Computed values

According to r²SCAN+rVV10, a C atom (in a molecule with no bond to the surface; bonded to H and 2 C; one of 5 alike) of intact adsorbed SiPh(OMe)3 on non-crystalline SiO₂ carrying 4.1 Si-CH₃ terminations per nm² of surface (surface concentration Γ = 0.69 nm⁻²) (remark: one small patch, and a learned potential made the glass) has a length of the C–H bond of 1.08 angstrom, a r(C-C) of 1.39 angstrom and a vertical offset Δz from the highest non-H atom of the pre-adsorption surface of -1.6 angstrom.

At the r²SCAN+rVV10 level, a C atom (in CH3; bonded to 3 H, and to Ir of the surface) of the adsorbed product of the step GaMe3 → GaMe2* + Me* on clean Ir(111) (surface concentration Γ = 0.98 nm⁻²) (remark: the product may have lower forms) shows a length of the C–H bond of 1.09 angstrom, an adsorbate–surface C–Ir bond length of 2.11 angstrom and a vertical offset Δz from the highest non-H atom of the pre-adsorption surface of 2.2 angstrom.

At the r²SCAN+rVV10 level, a C atom (bonded to H, 2 C and Mg; one of 7 alike) of intact adsorbed MgCp2 on Si(100)(2×1) with 0.5 ML NH₂ and 0.5 ML H paired on each dimer, with NH₂ confined to one side of the row (surface concentration Γ = 0.85 nm⁻²) (remark: partly dissociated, with a bond stretched by over 18%) shows a length of the C–H bond of 1.08 angstrom, a r(C-C) of 1.41 angstrom, a length of the C–Mg bond of 2.48 angstrom and a vertical offset Δz from the highest non-H atom of the pre-adsorption surface of 3.4 angstrom.

According to r²SCAN+rVV10, a C atom (in C2H4O; bonded to 3 H and C) of reacted MeCHO (inserted into a surface Si-N bond) on amorphous Si3N4 with 4.3 NH2 and 4.3 NH per nm² (coverage 0.86 per nm²) (remark: one small patch, and a learned potential made the glass; the surface is metastable, as it has a lower form; other products may be lower) has a length of the C–H bond of 1.09 angstrom, a r(C-C) of 1.51 angstrom and a vertical offset Δz from the highest non-H atom of the pre-adsorption surface of 1.6 angstrom.